Computed values

Compound	Space group	Functional	Remark	Energy of mixing from V5Co and V5Ni in the Cmmm structure [meV/atom]
intermetallic V10CoNi	C2/m	MACE-MPA-0 (machine-learned potential)	doubtful: the cell and its end members may not have kept one structure	1.964